First-principles data

ωB97M-V/SMD//B3LYP-D4 gives the first intermediate (IM1) in the aqueous reaction of the OH⁻ ion with Si(NHSiH3)2(NH2)-NHSiH3 (silicon nitride cluster model, Si-N cleavage) (3 further explicit waters, etchant at 1 mol/L, associative path; at this point: adduct) a Si-N Wiberg bond order (bond to the leaving group) of 0.72, an intrinsic atomic orbital charge on the central Si of 1.68 e, an intrinsic atomic orbital charge on the leaving N of -1.17 e and a Si-O Wiberg bond order (new bond) of 0.46.